Relaxed structures from a DFT study of interstitial H at the Si core of the 30° Shockley partial in SiC (F-43m)

They can include metastable forms and reference structures, such as a clean host or a free molecule. Learned potentials proposed many of the starting structures, and made any amorphous part.

The defect in the dipole's cell (C288HSi288, charge -1), relaxed in r2SCAN:
577
Lattice="16.4965 -15.1155 0.7512 15.6266 15.1155 -0.6638 0 0 12.3218" pbc="T T T"
C 9.608 7.229 -0.273
Si 20.341 5.346 -0.165
C 20.319 7.226 -0.171
Si 11.405 7.854 -0.189
Si 22.091 7.859 -0.226
C 11.424 9.747 -0.169
C 16.85 2.197 -0.055
Si 13.272 2.825 -0.092
Si 18.615 2.83 -0.079
C 13.221 4.71 -0.142
C 18.569 4.714 -0.123
Si 15.003 5.337 -0.122
C 14.986 7.223 -0.132
Si 16.767 7.85 -0.128
C 16.771 9.736 -0.104
Si 13.22 10.371 -0.108
Si 18.548 10.362 -0.123
C 18.569 12.247 -0.072
Si 11.666 0.3 0.041
Si 16.934 0.311 0.03
C 13.27 12.261 -0.038
Si 15.068 12.899 -0.019
C 9.973 -0.362 0.115
Si 9.987 -2.253 0.229
Si 20.632 -2.186 0.178
C 22.52 -5.333 0.318
C 24.322 -2.761 0.333
Si 8.251 -4.814 0.368
Si 24.315 -4.679 0.387
C 8.271 -2.993 0.361
C 6.461 -5.39 0.454
Si 4.706 -2.233 0.547
Si 26.153 -2.172 0.65
C 4.736 -0.336 0.658
Si 3.048 0.319 0.743
C 31.686 -0.322 0.842
C 26.311 -0.29 0.947
Si 29.93 0.319 0.894
C 3.238 2.211 0.912
Si 5.058 2.821 0.974
Si 26.525 2.891 1.139
C 5.099 4.714 1.058
C 26.544 4.764 1.166
Si 6.904 5.32 1.189
Si 8.708 7.874 1.241
C 7.368 -0.501 1.261
C 8.784 2.146 1.317
C 24.751 2.342 1.253
C 10.524 4.702 1.328
Si 22.996 5.386 1.291
C 22.981 7.256 1.296
Si 10.564 2.81 1.384
Si 21.269 2.846 1.402
C 15.901 4.71 1.426
C 21.233 4.729 1.365
Si 12.313 5.334 1.381
Si 17.676 5.339 1.417
C 12.304 7.224 1.365
C 17.656 7.223 1.407
Si 19.432 7.85 1.38
Si 14.093 7.851 1.405
C 14.106 9.74 1.431
C 19.429 9.731 1.399
Si 15.892 10.369 1.447
C 23.084 -0.311 1.487
C 14.179 2.195 1.473
C 19.511 2.205 1.464
Si 15.951 2.825 1.474
C 15.934 12.259 1.508
Si 17.72 12.894 1.496
C 12.523 -0.325 1.619
C 17.842 -0.318 1.583
Si 9 0.269 1.571
Si 14.279 0.309 1.583
Si 19.599 0.321 1.551
Si 24.732 0.521 1.584
C 14.404 -12.903 1.689
Si 16.184 -12.273 1.67
C 16.235 -10.382 1.729
Si 18.018 -9.755 1.741
Si 16.218 -4.72 1.738
C 16.171 -2.834 1.688
Si 12.608 -2.211 1.706
Si 17.941 -2.203 1.684
Si 12.689 -9.741 1.78
C 12.69 -7.857 1.798
C 18.032 -7.864 1.765
Si 14.463 -7.234 1.766
Si 19.819 -7.238 1.8
C 14.445 -5.348 1.753
C 19.81 -5.346 1.781
Si 10.886 -4.737 1.817
Si 21.597 -4.711 1.829
C 10.854 -2.853 1.781
C 21.555 -2.823 1.763
Si 7.358 -2.303 1.842
Si 23.334 -2.157 1.784
C 23.416 -7.885 1.919
Si 9.134 -7.248 1.899
C 9.122 -5.377 1.909
C 25.22 -5.331 1.964
Si 5.575 -4.763 2.009
C 5.588 -2.89 2.037
Si 27.027 -4.726 2.111
Si 5.797 0.274 2.114
C 27.068 -2.836 2.186
Si 28.885 -2.215 2.261
C 2.192 -0.326 2.276
Si 0.443 0.316 2.325
C 29.033 -0.323 2.412
Si 27.298 0.331 2.501
C 5.989 2.155 2.505
C 27.378 2.225 2.646
Si 25.667 5.387 2.73
Si 7.816 2.745 2.78
Si 23.886 2.943 2.82
C 7.813 4.665 2.766
C 23.876 4.8 2.819
Si 9.606 5.321 2.841
C 9.608 7.228 2.808
C 22.155 2.225 2.938
C 13.218 4.706 2.939
Si 20.341 5.347 2.914
C 14.987 7.223 2.948
C 20.322 7.231 2.908
Si 11.404 7.855 2.892
Si 22.095 7.868 2.853
C 11.421 9.749 2.913
Si 22.223 0.334 3.04
C 11.481 2.184 2.967
C 16.854 2.198 3.025
Si 13.265 2.819 2.991
Si 18.62 2.831 3.002
C 18.57 4.716 2.955
Si 15.002 5.335 2.959
Si 16.769 7.851 2.953
C 16.777 9.74 2.976
Si 13.217 10.371 2.973
Si 18.559 10.366 2.958
C 13.262 12.26 3.044
C 18.6 12.259 3.007
C 15.19 -0.32 3.128
C 20.484 -0.31 3.118
Si 11.584 0.302 3.133
Si 16.945 0.312 3.11
Si 15.058 12.897 3.063
C 17.063 -12.904 3.198
Si 18.856 -12.275 3.211
C 13.51 -2.84 3.245
C 18.853 -2.832 3.249
Si 15.271 -2.206 3.216
C 9.79 -0.343 3.216
Si 13.524 -12.268 3.252
C 13.576 -10.377 3.3
C 18.907 -10.383 3.283
Si 15.348 -9.752 3.279
Si 20.701 -9.762 3.338
C 15.356 -7.861 3.302
Si 17.134 -7.235 3.301
C 11.785 -5.357 3.341
C 17.12 -5.346 3.287
Si 13.55 -4.725 3.294
Si 18.901 -4.719 3.304
Si 9.943 -2.221 3.315
Si 20.629 -2.193 3.264
C 10.029 -7.862 3.409
C 20.722 -7.865 3.355
Si 11.8 -7.239 3.353
Si 22.516 -7.238 3.431
C 22.522 -5.33 3.397
C 24.332 -2.752 3.409
C 6.453 -5.371 3.534
Si 8.218 -4.739 3.456
Si 24.318 -4.676 3.466
C 8.179 -2.817 3.453
Si 4.767 -2.243 3.624
Si 26.183 -2.184 3.729
C 4.948 -0.349 3.714
Si 3.147 0.304 3.806
C 31.658 -0.324 3.928
Si 24.776 0.513 3.938
C 26.426 -0.324 4.044
Si 29.908 0.318 3.986
C 3.262 2.199 3.987
Si 5.072 2.81 4.047
C 5.105 4.709 4.131
C 26.574 4.789 4.218
C 24.764 2.311 4.308
Si 26.519 2.913 4.253
Si 6.906 5.319 4.266
Si 8.708 7.874 4.321
C 8.75 2.127 4.416
C 10.517 4.692 4.411
C 21.225 4.729 4.442
Si 22.984 5.396 4.379
C 12.302 7.221 4.445
C 22.979 7.263 4.373
C 19.512 2.206 4.546
Si 10.551 2.796 4.471
Si 21.277 2.846 4.492
C 15.902 4.71 4.507
Si 12.31 5.329 4.462
Si 17.678 5.338 4.497
C 17.656 7.222 4.488
Si 14.092 7.849 4.485
Si 19.433 7.847 4.461
C 14.106 9.739 4.511
C 19.428 9.728 4.483
Si 15.893 10.368 4.526
C 23.196 -0.278 4.591
Si 14.283 0.308 4.644
Si 19.591 0.322 4.641
C 14.181 2.195 4.55
Si 15.953 2.825 4.552
C 15.936 12.258 4.583
Si 17.723 12.895 4.568
Si 16.181 -12.271 4.75
C 12.531 -0.328 4.667
C 17.836 -0.317 4.668
C 14.403 -12.903 4.769
C 16.232 -10.38 4.811
Si 18.015 -9.751 4.823
C 18.033 -7.86 4.845
Si 14.464 -7.23 4.849
C 14.447 -5.345 4.836
Si 16.218 -4.719 4.821
C 10.855 -2.858 4.836
C 16.171 -2.833 4.771
C 21.572 -2.811 4.843
Si 12.608 -2.214 4.774
Si 17.94 -2.202 4.766
Si 8.928 0.261 4.823
Si 12.698 -9.731 4.855
C 12.696 -7.85 4.881
Si 19.82 -7.234 4.881
C 19.814 -5.341 4.861
Si 10.887 -4.742 4.885
Si 21.603 -4.703 4.909
Si 23.362 -2.139 4.871
C 23.416 -7.886 4.997
Si 9.141 -7.262 4.969
C 9.125 -5.386 4.956
C 25.219 -5.331 5.045
Si 5.573 -4.77 5.102
Si 7.336 -2.298 5.103
Si 27.024 -4.726 5.197
C 5.576 -2.901 5.15
C 27.063 -2.837 5.281
Si 28.881 -2.213 5.35
C 2.203 -0.324 5.321
Si 0.45 0.316 5.382
Si 5.72 0.291 5.367
C 29.015 -0.328 5.515
Si 27.259 0.334 5.601
C 5.956 2.178 5.603
C 7.34 -0.49 5.681
C 27.418 2.2 5.722
H 25.656 3.572 5.837
C 7.807 4.673 5.848
Si 25.657 5.296 5.825
Si 7.796 2.76 5.871
Si 23.955 2.934 5.894
C 23.829 4.811 5.902
Si 9.604 5.323 5.922
C 9.608 7.229 5.888
Si 22.094 7.858 5.935
C 11.498 2.185 6.045
C 22.175 2.233 6.016
C 13.222 4.71 6.019
C 18.57 4.714 6.037
Si 15.004 5.337 6.039
Si 20.342 5.344 5.995
C 14.986 7.223 6.029
C 20.321 7.225 5.99
Si 16.768 7.849 6.033
Si 11.405 7.854 5.972
C 11.424 9.746 5.993
Si 18.549 10.361 6.038
Si 22.265 0.357 6.102
C 16.852 2.197 6.106
Si 13.272 2.825 6.069
Si 18.619 2.83 6.081
C 16.771 9.736 6.057
Si 13.22 10.37 6.054
C 18.569 12.247 6.09
C 13.27 12.258 6.125
Si 15.067 12.898 6.142
C 15.173 -0.319 6.211
C 20.505 -0.303 6.181
Si 11.666 0.299 6.202
Si 16.936 0.312 6.191
C 17.065 -12.904 6.274
Si 13.532 -12.27 6.333
Si 18.859 -12.276 6.286
C 13.5 -2.836 6.327
C 18.857 -2.829 6.327
Si 15.264 -2.205 6.297
Si 20.634 -2.184 6.339
C 9.973 -0.363 6.276
C 13.568 -10.374 6.387
C 18.908 -10.384 6.358
Si 15.343 -9.75 6.363
Si 20.703 -9.767 6.415
C 15.358 -7.86 6.383
C 20.722 -7.868 6.434
Si 11.787 -7.243 6.432
Si 17.135 -7.234 6.382
C 11.776 -5.353 6.423
C 17.123 -5.345 6.368
Si 13.544 -4.723 6.375
Si 18.903 -4.716 6.384
Si 9.987 -2.254 6.39
C 10.023 -7.878 6.493
Si 22.516 -7.24 6.51
C 22.519 -5.333 6.478
Si 8.254 -4.819 6.528
Si 24.315 -4.678 6.548
C 8.272 -2.995 6.521
C 24.321 -2.761 6.494
C 6.462 -5.391 6.615
Si 4.706 -2.234 6.708
Si 26.15 -2.168 6.813
C 4.736 -0.337 6.819
Si 3.048 0.319 6.904
C 31.686 -0.322 7.004
C 26.301 -0.287 7.111
Si 29.929 0.319 7.054
C 3.238 2.211 7.074
Si 5.058 2.821 7.135
Si 26.478 2.94 7.227
C 5.099 4.714 7.219
C 7.368 -0.502 7.421
C 26.575 4.815 7.392
Si 6.904 5.32 7.35
Si 8.708 7.875 7.402
C 8.784 2.146 7.478
C 24.723 2.328 7.453
Si 10.565 2.809 7.545
C 10.524 4.702 7.489
C 21.225 4.729 7.533
Si 12.313 5.334 7.542
Si 22.984 5.395 7.452
C 12.304 7.224 7.526
C 22.979 7.263 7.463
Si 19.434 7.849 7.541
C 14.179 2.195 7.633
C 19.515 2.205 7.626
Si 15.951 2.825 7.634
Si 21.279 2.845 7.556
C 15.902 4.71 7.588
Si 17.678 5.338 7.578
C 17.657 7.223 7.569
Si 14.093 7.851 7.566
C 14.106 9.74 7.593
C 19.43 9.731 7.56
Si 15.893 10.369 7.608
C 17.845 -0.317 7.744
C 23.084 -0.313 7.653
Si 9 0.268 7.732
Si 14.279 0.309 7.743
Si 19.603 0.322 7.71
C 15.934 12.259 7.67
Si 17.72 12.894 7.657
Si 16.184 -12.272 7.833
C 16.173 -2.832 7.849
Si 17.942 -2.201 7.844
C 12.524 -0.325 7.78
Si 24.725 0.524 7.764
C 14.408 -12.903 7.852
C 16.234 -10.381 7.891
Si 18.017 -9.755 7.903
C 18.033 -7.863 7.926
Si 14.465 -7.228 7.925
C 14.448 -5.343 7.914
C 19.811 -5.346 7.942
Si 16.22 -4.718 7.899
C 10.854 -2.853 7.942
C 21.555 -2.824 7.924
Si 12.608 -2.211 7.867
Si 23.333 -2.156 7.945
Si 12.695 -9.726 7.954
C 12.698 -7.845 7.959
Si 19.819 -7.237 7.961
Si 10.886 -4.738 7.976
Si 21.597 -4.711 7.989
Si 7.359 -2.305 8.002
C 23.416 -7.885 8.08
Si 9.14 -7.259 8.051
C 9.124 -5.381 8.07
C 25.22 -5.33 8.125
Si 5.577 -4.764 8.17
C 5.589 -2.891 8.198
Si 27.026 -4.724 8.272
C 27.067 -2.835 8.347
Si 5.797 0.274 8.275
Si 28.882 -2.212 8.422
C 2.191 -0.326 8.437
Si 0.442 0.316 8.486
C 29.029 -0.32 8.572
Si 27.294 0.344 8.657
C 5.989 2.154 8.665
C 27.365 2.238 8.782
Si 7.816 2.745 8.941
C 7.813 4.665 8.927
Si 25.667 5.397 8.907
Si 23.883 2.948 8.992
C 23.875 4.805 8.981
Si 9.606 5.321 9.002
C 9.608 7.228 8.969
Si 22.095 7.869 9.015
C 11.481 2.184 9.127
C 22.154 2.226 9.108
C 13.218 4.707 9.1
C 18.569 4.716 9.119
Si 15.002 5.335 9.12
Si 20.34 5.348 9.076
C 14.987 7.223 9.109
C 20.322 7.231 9.071
Si 11.404 7.855 9.052
Si 16.769 7.851 9.113
C 16.777 9.74 9.137
C 11.421 9.75 9.073
Si 13.216 10.373 9.134
Si 18.559 10.366 9.118
Si 22.225 0.334 9.203
C 16.854 2.198 9.185
Si 13.265 2.819 9.152
Si 18.619 2.831 9.16
C 13.26 12.264 9.205
C 18.601 12.259 9.168
Si 15.057 12.899 9.224
C 15.19 -0.32 9.288
C 20.484 -0.31 9.28
Si 11.584 0.302 9.294
Si 16.945 0.312 9.269
C 17.063 -12.904 9.361
Si 13.513 -12.265 9.405
Si 18.856 -12.275 9.373
C 18.907 -10.383 9.444
Si 15.349 -9.751 9.443
C 17.121 -5.346 9.448
C 13.51 -2.839 9.406
C 18.853 -2.832 9.41
Si 15.271 -2.206 9.377
Si 20.629 -2.192 9.424
C 9.79 -0.343 9.377
C 13.579 -10.375 9.469
Si 20.701 -9.762 9.499
C 15.357 -7.86 9.463
C 20.722 -7.865 9.516
Si 11.8 -7.236 9.51
Si 17.135 -7.234 9.462
C 11.785 -5.355 9.503
Si 13.551 -4.723 9.454
Si 18.901 -4.718 9.465
Si 9.943 -2.22 9.475
C 10.027 -7.854 9.58
Si 22.516 -7.237 9.592
C 22.522 -5.329 9.559
Si 8.218 -4.738 9.613
Si 24.319 -4.674 9.627
C 8.179 -2.817 9.613
C 24.331 -2.75 9.571
C 6.453 -5.371 9.697
Si 4.768 -2.243 9.784
Si 26.183 -2.18 9.889
C 4.948 -0.349 9.875
Si 3.147 0.304 9.967
C 31.656 -0.322 10.089
Si 29.905 0.321 10.143
Si 24.777 0.523 10.12
C 3.262 2.199 10.148
C 26.427 -0.318 10.205
Si 5.073 2.81 10.208
C 5.105 4.709 10.291
Si 26.537 2.901 10.367
C 26.549 4.772 10.423
Si 6.906 5.319 10.427
C 24.779 2.338 10.505
Si 22.993 5.39 10.536
C 22.979 7.26 10.54
Si 8.708 7.875 10.481
C 8.75 2.127 10.577
Si 10.551 2.796 10.632
Si 21.264 2.847 10.646
C 10.517 4.693 10.572
C 21.23 4.731 10.609
Si 12.31 5.329 10.623
C 12.302 7.221 10.605
C 17.656 7.222 10.649
Si 14.092 7.85 10.646
Si 19.432 7.848 10.622
C 19.427 9.729 10.645
C 14.181 2.195 10.711
C 19.507 2.206 10.708
Si 15.952 2.825 10.713
C 15.901 4.71 10.668
Si 17.676 5.338 10.658
C 14.106 9.74 10.671
Si 15.893 10.369 10.686
C 15.936 12.259 10.743
Si 17.723 12.896 10.728
C 12.531 -0.327 10.828
C 17.834 -0.318 10.828
C 23.195 -0.275 10.76
Si 14.283 0.309 10.805
Si 19.588 0.321 10.801
C 14.393 -12.901 10.929
Si 16.176 -12.27 10.911
C 16.17 -2.834 10.932
Si 12.608 -2.213 10.934
Si 17.939 -2.202 10.927
C 16.234 -10.38 10.974
Si 18.016 -9.751 10.984
Si 12.692 -9.737 11.021
C 12.691 -7.854 11.041
C 18.033 -7.86 11.006
Si 14.464 -7.232 11.008
Si 19.82 -7.234 11.042
C 14.445 -5.346 10.997
C 19.815 -5.341 11.022
Si 10.887 -4.739 11.044
Si 16.218 -4.72 10.981
C 10.855 -2.857 10.997
C 21.573 -2.809 11.004
Si 23.363 -2.139 11.033
Si 8.928 0.261 10.984
Si 9.133 -7.246 11.121
C 9.123 -5.378 11.119
Si 21.604 -4.703 11.07
C 23.416 -7.886 11.158
C 25.219 -5.33 11.206
Si 5.573 -4.768 11.263
C 5.576 -2.9 11.311
Si 7.336 -2.297 11.263
Si 27.025 -4.726 11.357
C 27.063 -2.836 11.44
Si 28.878 -2.208 11.511
C 2.203 -0.323 11.481
Si 0.449 0.316 11.542
Si 5.72 0.291 11.528
C 29.011 -0.316 11.677
C 7.34 -0.489 11.842
Si 27.254 0.339 11.76
C 5.957 2.179 11.764
C 27.377 2.23 11.887
Si 7.797 2.76 12.032
C 7.807 4.673 12.009
Si 25.656 5.384 11.975
Si 23.897 2.903 12.054
C 23.878 4.778 12.054
Si 9.604 5.323 12.083
C 11.498 2.186 12.206
C 22.157 2.226 12.178
C 20.499 -0.304 12.343
Si 22.256 0.344 12.264
C 17.064 -12.904 12.434
Si 18.859 -12.276 12.447
C 15.173 -0.32 12.372
Si 13.525 -12.268 12.494
C 13.57 -10.377 12.546
C 18.91 -10.384 12.519
Si 15.346 -9.751 12.523
C 15.356 -7.861 12.543
Si 17.135 -7.235 12.543
C 17.121 -5.346 12.529
Si 13.545 -4.722 12.536
Si 18.902 -4.717 12.545
C 13.499 -2.836 12.487
C 18.856 -2.83 12.488
Si 15.263 -2.205 12.458
Si 20.704 -9.767 12.576
C 20.722 -7.868 12.595
Si 11.795 -7.234 12.592
C 11.775 -5.351 12.584
C 10.02 -7.852 12.654
Si 22.516 -7.24 12.671
